Calculated properties

* indium(I) chloride in P63/mmc: DFT-PBE net magnetic moment 0.00 μB per atom
* NbV2B2 in P4/mbm: DFT (r2SCAN) net magnetic moment 0.00 μB per atom
* AsCs2FeO5 in C2221: r²SCAN+U net magnetic moment 0.00 μB per atom
* Nb9Os3Ru4 in Pm-3m: DFT-PBE net magnetic moment 0.00 μB per atom
* CdMn4O5 in I-4: PBE+U net magnetic moment 0.00 μB per atom
* Dion–Jacobson CsLaO7Ta2: hybrid DFT (HSE06) net magnetic moment 0.00 μB per atom
* manganese uranate in R-3m: r²SCAN+U net magnetic moment 0.00 μB per atom
* Cu4TiSe4 in P-42m: DFT (r2SCAN) net magnetic moment 0.00 μB per atom
* KBF4 in R3m: PBE0 net magnetic moment 0.00 μB per atom
* Ni3UO6 in Cmc21: r²SCAN+rVV10 net magnetic moment 0.00 μB per atom
* Co8Ta in I4/mmm: DFT (r2SCAN) net magnetic moment 1.32 μB per atom
* NiV3S6 in P1: DFT (r2SCAN) (remark: the magnetic order is undecided) net magnetic moment 0.30 μB per atom
* RbSc2NTe2 in P4/mmm: r²SCAN+rVV10 net magnetic moment 0.00 μB per atom
* WNiIr2 in Cmcm: DFT (r2SCAN) net magnetic moment 0.19 μB per atom
* ordered BeBr0.5Cl1.5 in C2: hybrid DFT (HSE06) net magnetic moment 0.00 μB per atom
* AgBi2O6V in Cc: DFT (r2SCAN) net magnetic moment 0.00 μB per atom
* Cs2NaLaI6 in Fm-3m: DFT-PBE net magnetic moment 0.00 μB per atom
* HLiSbY in P-6m2: DFT-PBE net magnetic moment 0.00 μB per atom
* Co3O4Zn in P63mc: r²SCAN+U net magnetic moment 0.00 μB per atom
* BeF2 in P41212: r²SCAN+rVV10 net magnetic moment 0.00 μB per atom
* CuC2NH2I in P-1: r²SCAN+rVV10 net magnetic moment 0.00 μB per atom
* dipotassium molybdate in I-42d: DFT (r2SCAN) net magnetic moment 0.00 μB per atom
* CrTiV2 in F-43m: DFT-PBE net magnetic moment 0.00 μB per atom
* NbFe2P2 in I4/mmm: DFT (r2SCAN) net magnetic moment 0.00 μB per atom
* Bi2CoLa6 in P4/mnc: DFT (r2SCAN) net magnetic moment 0.00 μB per atom
* Cr2F12K4Sc in Imma: r²SCAN+U net magnetic moment 0.00 μB per atom
* Lu6Co23 in Fm-3m: DFT (r2SCAN) net magnetic moment 1.16 μB per atom
* CrLaN4Y in Cmcm: DFT (r2SCAN) net magnetic moment 0.00 μB per atom
* Ni2ReTa2 in I4/mmm: DFT-PBE net magnetic moment 0.00 μB per atom
* BiK3O8V2 in P-3m1: DFT (r2SCAN) net magnetic moment 0.00 μB per atom
* TlAg3S2 in P-3m1: hybrid DFT (HSE06) net magnetic moment 0.00 μB per atom
* C3I3O3Os in P-1: r²SCAN+D3 net magnetic moment 0.00 μB per atom